Crystal	System	Method	Remark	Result
gallium selenide (0001) [P63/mmc] on top of zinc pyrovanadate (021) [C2/m]	-	r2SCAN+rVV10	-	work of interfacial separation 0.21 J/m²; shortest nearest-neighbor distance across the interface 2.86 Å; interface dipole potential step ΔV -0.29 eV
Au2Ga/zinc oxide (000-1)	-	r²SCAN	-	specific interface energy γi 0.57 J/m²
MoIr3/germanium (110)	-	r²SCAN	-	specific interface energy γi 1.22 J/m²
P63/mmc Ti2AlN(0001) on F-43m InAs(111)A	-	r2SCAN+rVV10	-	shortest nearest-neighbor distance across the interface 2.59 Å; interface dipole potential step ΔV 0.76 eV
P-6m2 NbN(10-10) on Fm-3m PbS(100)	-	r2SCAN+rVV10	-	shortest nearest-neighbor distance across the interface 3.07 Å; interface dipole potential step ΔV 1.08 eV
Si0.8125Ge0.09375Sn0.09375/germanium grown on Ge(001)	-	HSE06 + spin-orbit coupling	-	conduction band step from the first layer to the second layer 0.495 eV; valence band step from the second layer to the first layer -0.377 eV; computed bandgap of the first layer 0.598 eV; computed bandgap of the second layer 0.716 eV
P-3m1 MgAl2C2(10-11) on Ibam Ba2ZnAs2(010)	-	r2SCAN+rVV10 with HSE06 band edges	-	valence band step from the substrate to the film -0.03 eV; conduction band step from the substrate to the film 1.38 eV
zirconium oxysulfide (100) [P213] on top of LaOS (201) [Cmce]	-	r2SCAN+rVV10	-	work of interfacial separation 1.69 J/m²; shortest nearest-neighbor distance across the interface 1.95 Å; interface dipole potential step ΔV 0.56 eV
Bi3Se4 (0001) [R-3m] on top of boron nitride (0001) [P63/mmc]	-	r2SCAN+rVV10	-	shortest nearest-neighbor distance across the interface 3.58 Å; interface dipole potential step ΔV 0.21 eV
Zn(0001) on Si-ended La2SiO5(010) (X1 oxyorthosilicate structure)	-	r2SCAN+rVV10	this method failed a lab check: a work of adhesion's change between two substrates	work of separation (WoS) 0.59 J/m²; work of adhesion Wad (at most 2γ_metal) 0.59 J/m²; contact angle (CA) 89 °
Ge on (001)-oriented Si0.25Ge0.75 with Se occupying Ge or Si lattice sites at the interface	1.59×10¹⁴ atoms/cm²	HSE	the alloy is an ordered stand-in	relative energy (Ge site in bulk-like Si0.25Ge0.75 vs. main interface site) 0.07 eV; energy difference (Ge site in the 3rd atomic plane of Si0.25Ge0.75 minus main interface site) 0.01 eV; E(Ge site, 2nd Si0.25Ge0.75 atomic layer) − E(main interface site) 0.00 eV; energy difference ΔE for Ge-site substitution in bulk-like Ge, measured from the main interface site 0.11 eV
ditantalum boride/aluminum arsenide (001)	-	r²SCAN	-	specific interface energy γi 1.48 J/m²
niobium digermanide (10-10) [P6222] on top of Cr3C (001) [Pnma]	-	r2SCAN+rVV10	-	work of interfacial separation 4.61 J/m²; shortest nearest-neighbor distance across the interface 2.37 Å; contact potential difference -0.56 eV
palladium ditelluride (0001) [P-3m1]/sodium antimonide (0001) [P63/mmc]	-	r2SCAN+rVV10 with HSE06 band edges	this method failed a lab check: a barrier's change between two metals on one substrate	n-type SBH 0.81 eV; p-type SBH 0.08 eV
ML bismuth oxybromide contacted by nickel disilicide (110)	-	r2SCAN+rVV10 with HSE06 band edges	this method failed a lab check: a barrier's change between two contacts, against spectra	p-type SBH 3.269 eV
molybdenum disulfide (0001) [P63/mmc] with a zinc tin arsenide (110) [I-42d] overlayer	-	r2SCAN+rVV10 with HSE06 band edges	-	valence band step from the substrate to the film 0.50 eV; conduction band step from the substrate to the film -0.31 eV